## alpha-AlF3 (01-12) slab with one surplus AlF3 formula unit on the surface, ligand transfer F* + SiCl4 → Cl* + SiFCl3, which hands Cl to the added Al atom (originally bonded to 5 F), cell area 1.92 nm²
r²SCAN+rVV10 results
remark: this method missed its lab check on barriers; a higher saddle may lie on the way; the barrier may be largely the molecule's release from another site
activation barrier (from the adsorbed state): 1.25 eV
transition-state energy (relative to the separated reactants): 0.54 eV
reverse barrier (from the adsorbed products): 0.97 eV

## amorphous oxide with a metal composition of In:Ga:Zn = 5:1:6, O atom (bonded to 1 In and 3 Zn; 3.89 Å from the defect) at an O vacancy (charge +2; the missing O was bonded to 2 In and 2 Zn; nearest metals In at 2.5 Å, Zn at 2.6 Å, Zn at 2.6 Å, Zn at 2.6 Å and In at 2.7 Å)
r²SCAN results
remark: not checked against measurements; a learned potential made the glass; without the cell's charged background, about 0.2 eV higher per unit of positive charge; with the core hole its sign may differ
initial-state O 1s binding-energy shift (relative to its element's mean in the defect-free film): 0.52 eV
initial-state O 1s binding-energy shift (relative to the same atom without the defect): 0.36 eV

## amorphous Si3N4 with NH2 and NH surface densities of 4.3 and 4.3 nm⁻², respectively, N atom (bonded to H and 2 C, and to Si of the surface; donating an H bond to N) of intact adsorbed HNMe2, surface coverage 0.86 nm⁻²
HSE06 ΔSCF on r²SCAN+rVV10 geometries results
remark: not checked against measurements; one small patch, and a learned potential made the glass; the surface is metastable, as it has a lower form
core-level N 1s binding-energy shift (relative to N bonded to H and 2 C in gaseous HNMe2): -0.75 eV

## HfO2/SiO2 on Si0.75Ge0.25(001) strained to Si, O atom (bonded to 4 Hf at 2.10 to 2.24 Å; 4.9 Å into the amorphous HfO2 from the SiO2/HfO2 interface nearest the channel's upper face) in a stack
PBEsol ΔSCF on HSE06 geometries results
remark: atoms' shifts narrowly missed their lab check; one small model of the interface; the alloy is an ordered stand-in; a final state kept from drawing electrons into an empty level; includes this model's interface dipole
core-level O 1s binding-energy shift (relative to the mean line inside the amorphous SiO2 on the channel's upper face): -1.04 eV
initial-state part of the O 1s shift (relative to the mean line inside the amorphous SiO2 on the channel's upper face): 0.20 eV
final-state (screening) part of the O 1s shift (relative to the mean line inside the amorphous SiO2 on the channel's upper face): -1.24 eV

## N-for-O substitution in amorphous In-Zn oxide with 1 In to every 3 Zn, on a fourfold-coordinated O site with Zn (1.98, 2.03, 2.04 Å) and In (2.06 Å) neighbors in the pristine host
HSE06 (relaxed in HSE06) results
remark: a learned potential made the glass; not checked against measurements, and a related check on crystals missed; the RPA puts such levels lower in energy; one site in one model
transition level below conduction band (+1/-1): 0.55 eV

## hydroxylated monoclinic HfO2(-111), with 2.3 terminal OH and 2.3 bridging OH per nm², C atom (bonded to H and 2 N; C-N 1.33 to 1.34 Å) of intact adsorbed 1,2,4-triazole, coverage 0.76 per nm²
r²SCAN+rVV10 results
bond length C-H: 1.08 Å
height above the adsorbate-free surface's top heavy atom: 1.5 Å

## monoclinic (P21/c) Hf0.5Zr0.5O2 with Ti on 25% of the cation sites, stress-free, one quasi-random Hf12Zr12Ti8O64 cell
GGA-PBEsol results
remark: not checked against measurements
shortest edge of the pseudocubic cell: 5.034 Å
middle edge of the pseudocubic cell: 5.120 Å
longest edge of the pseudocubic cell: 5.239 Å

## amorphous In2O3 (a-In2O3), In atom (bonded to 5 O; to 6 O without the defect; 2.52 Å from the defect) at an O vacancy holding one H (charge +1; as H on metal; the missing O was bonded to 4 In; nearest metals In at 1.9 Å, In at 2.2 Å, In at 2.3 Å, In at 2.5 Å and In at 3.7 Å)
r²SCAN results
remark: such values missed their lab check, which had only other elements; a learned potential made the glass
quadrupole coupling C_Q of ¹¹⁵In: -279 MHz
field-gradient asymmetry η: 0.29

## SiBCN (amorphous, 8 at% H, model formula Si28B24N54C8H10), reaction Si-C + HF → Si-F + H-C of one molecule with one Si-C bond, single bond of length 1.82 Å chosen for a low saddle-point energy, nearest neighbours 3 N and 1 C for the attacked Si, 1 B and 2 Si for the leaving C, angles to the bond at the latter 106° and 133°
r²SCAN+rVV10 results
remark: this method missed its lab check on reaction energies; the glass is a bond-switching model; other bonds change too; this glass's gap and easiest reactions may be those of defects; the attacked bond doesn't fully break; counted from a lower form of the glass
reaction energy (from the free gas and the empty glass, negative if favourable): -1.55 eV

## gas-phase reaction Ag(acnac) → Ag + acnac, acnac: 4-methylamino-3-penten-2-onato
PBE0-D3(BJ) results
remark: not checked against measurements
bond dissociation enthalpy at 298 K: 202.5 kJ/mol
reaction entropy at 298 K and 1 bar: 142 J/(mol K)

## ruthenium (0001) surface with a quarter monolayer of oxygen adsorbed at hcp sites in a (2×2) pattern, reaction ZnEt2 → ZnEt* + Et* (dissociative adsorption), surface supercell of 1.01 nm²
r²SCAN+rVV10 results
zero-point correction to the reaction energy (from the separated reactants to the product): 0.01 eV

## wz-AlN:Zn,Hf with 8.33% Zn and 8.33% Hf as percentages of all cation sites, (0001) film, equibiaxial strain +2%, one SQS realization, cell contents Al40Zn4Hf4N48
r²SCAN+rVV10 results
remark: this method missed its lab check
electromechanical coupling kt²: 14.9 %

## wz-AlN:Mg,Hf with 4.17% Mg and 4.17% Hf as percentages of all cation sites, zero stress, single Al44Mg2Hf2N48 SQS, homogeneous polarization switching via the nonpolar h-BN-like phase
r²SCAN results
remark: the same calculation in r2SCAN+rVV10 missed its lab check; real films switch at far lower fields
intrinsic coercive field from the path's steepest slope (forward): 27.4 MV/cm
intrinsic coercive field from the path's steepest slope (backward): 26.9 MV/cm

## Cu_i in amorphous Si2N2O, charge state q = 0, arithmetic mean over cells
r²SCAN results
remark: a learned potential made the glass; charge or spin leaves the guest in some cells
Bader charge of Cu (at the transition state of migration): 0.65 e
net spin moment (at the transition state of migration): 1 μB
distance from Cu to its nearest atom (at the transition state of migration): 2.04 Å
strain energy of the glass (at the transition state of migration): 1.95 eV

## amorphous ternary oxide containing indium and gallium in a mole ratio of 3 to 1, O atom (bonded to 2 In and 1 Ga; 3.94 Å from the defect) at an O vacancy (charge 0; the missing O was bonded to 3 In; nearest metals In at 1.8 Å, In at 2.2 Å, In at 2.3 Å, In at 2.8 Å and Ga at 3.8 Å)
HSE06 on r²SCAN geometries results
remark: such values missed their lab check; a learned potential made the glass
quadrupole coupling C_Q of ¹⁷O: 5.08 MHz

## Ti3SiC2 [P63/mmc], cell and coordinates from the r²SCAN meta-GGA
r²SCAN results
product ρλ of resistivity and mean free path (constant mean free path, along a): 15.4 ×10⁻¹⁶ Ω m²
product ρλ of resistivity and mean free path (constant mean free path, along c): 14.3 ×10⁻¹⁶ Ω m²
product ρλ of resistivity and mean free path (constant mean free path, from the conductivity's mean over directions): 15.0 ×10⁻¹⁶ Ω m²

## amorphous oxide with a metal composition of In:Ga:Zn = 1:3:6, In atom (bonded to 5 O; 2.46 Å from the defect) at an O vacancy (charge +2; the missing O was bonded to 1 In, 1 Ga and 1 Zn; nearest metals Ga at 2.3 Å, Zn at 2.4 Å, In at 2.5 Å, Ga at 2.7 Å and Zn at 3.2 Å)
HSE06 on r²SCAN geometries results
remark: such values missed their lab check, which had only other elements; a learned potential made the glass
quadrupole coupling C_Q of ¹¹⁵In: -219 MHz

## Cu substituting for Ni in amorphous Ni60Nb40, averaged over sites
RPBE on r²SCAN geometries results
remark: not checked against measurements; a learned potential made the glass; only 2 sites gave a value; sites were chosen for an easy hop of the host's atom
binding energy to a neighbouring Ni vacancy (positive if they attract): 0.05 eV
barrier to hop into a neighbouring Ni vacancy: 0.14 eV

## the reaction CH2NH* → CHNH* + H* on Si/Ti-terminated C54-TiSi2(131) (axes a < b < c)
r²SCAN+rVV10//rev-vdW-DF2 results
remark: not checked against measurements
reaction energy (each species adsorbed separately): 0.18 eV

## GaN [P63mc], wurtzite, equibiaxial tensile strain in the (11-20) plane, out-of-plane stress relaxed
GGA-PBEsol results
mean in-plane true stress (at 0.8% biaxial strain): 3.03 GPa
mean in-plane true stress (at 2% biaxial strain): 7.47 GPa
mean in-plane true stress (at 4% biaxial strain): 14.3 GPa
mean in-plane true stress (at 6% biaxial strain): 20.3 GPa
mean in-plane true stress (at 8% biaxial strain): 25.2 GPa
mean in-plane true stress (at 10% biaxial strain): 29.0 GPa

## HfF4 on O-precovered W(110) (half monolayer, threefold hollows, 2×1 periodicity), adsorbed as the whole molecule, 0.88 per square nanometre
rev-vdW-DF2 results
remark: not checked against measurements
adsorption energy (negative if bound): -1.27 eV

## intermediate species in the formation of MoH(BH2O)Cl3 from MoOCl3 and BH3 by gas-phase addition, doublet, with both the old and the new bonds
ωB97M-V//ωB97X-D3(BJ) results
remark: not checked against measurements
enthalpy at 298 K relative to the separated reactants: -68.6 kJ/mol

## aqueous reaction HF + [BF3(OH)]⁻ → [BF4]⁻ + H2O, undissociated species, c = 1 mol/L, pure H2O as implicit solvent only
ωB97M-V/SMD//B3LYP-D4 results
remark: ωB97M-V favors borates' fluorination far too much, to judge by measurements; the continuum hydrates HF too weakly
Gibbs energy of reaction at 25 °C: -49.3 kJ/mol
electronic energy of reaction: -57.1 kJ/mol

## Ru2Al3 [I4/mmm], Cl trapped at a vacancy of Ru, Cl next to 4 Ru and 5 Al, one Al atom moved from its own site to a site of Ru, including the vacancy's formation, Cl taken from HCl with release of H2, removed Ru referred to the pure element
RPBE on rescaled r²SCAN geometries results
remark: not checked against measurements
solution energy (without zero-point energy): 4.91 eV
solution energy (with zero-point energy from r2SCAN): 4.92 eV

## a shorted capacitor of polar (Pca21) Hf0.5Zr0.5O2 (001) between Mo(110) electrodes, 8 cation planes thick, ordered alloy, bcc Mo strained to fit the film, abrupt single-domain model, polarization counted from cubic fluorite, with La in place of all the outermost cations and 1/2 O removed for each outermost cation at its top interface, polarized away from the top interface
r²SCAN+rVV10 results
remark: not checked against measurements
shift of the top interface's electron barrier from the stoichiometric interface's: 0.62 eV

## clean Si0.5Ge0.5(001)-2×1, gain peak (mostly the Si-H stretch of SiH bonded to two Ge and Si) in the infrared difference spectrum (after less before, reacting groups only, field normal to the surface, 20 cm-1 line width) of the step SiH2Cl2(g) → SiHCl2* + H* (at the two atoms of one dimer (bare Si and bare Si)), simulation cell of 2.5 nm²
r²SCAN+rVV10 results
remark: not checked against measurements; this method's intensities are noisy on Si and Ge, and weak ones by twofold or more; the product may have lower forms
infrared intensity gained (per cell, as that of one line of the same height): 9.1 km/mol

## amorphous Al2O3 with 7.2×10¹⁴ OH/cm², reaction [C6H13S]* + MoO2Cl2 → Cl* + [C6H13S]MoO2Cl at a full inhibitor layer of hexanethiol (bound by HexSH + OH* → C6H13S* + H2O; 4.5 per nm²), less one molecule per cell,, supercell area 1.11 nm², p_gas = 10 Pa
transition-state theory on optB88-vdW//r²SCAN+rVV10 results
remark: not checked against measurements; from a constrained structure, not a true saddle; one patch of a glass that a learned potential made; the products lie above the transition state; the slab has a lower form; the top may be a constrained point on the way into the layer; with estimated vibrations
Arrhenius activation energy of the reaction from the adsorbed state (400 °C): 0.70 eV
log10 of the rate constant of the reaction from the adsorbed state in s⁻¹ (400 °C): 7.1
log10 of the reaction probability per collision (400 °C): -5.5

## amorphous silicon oxycarbide with 9% C and no H (modelled as Si42C10O64), reaction Si-C + NH3 → Si-NH2 + H-C of one molecule with one Si-C bond, at one 1.89 Å bond picked as typical, with the attacked Si bonded to 2 O and 2 C, and the leaving C to 4 Si at angles of 84°, 103° and 112° to the bond
r²SCAN+rVV10 results
remark: this method missed its lab check on reaction energies; the glass is a bond-switching model; other bonds change too
free energy of reaction (each gas at 1 bar, 25 °C): 1.52 eV
free energy of reaction (each gas at 1 bar, 400 °C): 2.23 eV
free energy of reaction (each gas at 1 bar, 900 °C): 3.14 eV

## Ba3Al5 [P63/mmc], cell and coordinates from the r²SCAN meta-GGA
r²SCAN results
mean Fermi velocity: 4.32 ×10⁵ m/s

## gas-phase dissociation BMe(OH)2 → B(OH)2 + CH3
CCSD(T)//ωB97X-D3(BJ) results
remark: not checked against measurements
bond dissociation energy at 0 K: 4.47 eV

## the gas-phase dissociative ionization e⁻ + IrCp(C2H4)2 → Ir(C2H4)2⁺ + Cp + 2 e⁻
ωB97M-V//ωB97X-D3(BJ) results
remark: not checked against measurements; a ground state's spin is unsure
thermochemical threshold energy at 0 K: 11.31 eV

## gas-phase dissociative ionization e⁻ + Hf(SiH3)(OMe)3 → Hf(OMe)3⁺ + SiH3 + 2 e⁻
B2GP-PLYP-D3(BJ)//ωB97X-D3(BJ) results
remark: not checked against measurements
thermochemical threshold energy at 0 K: 8.85 eV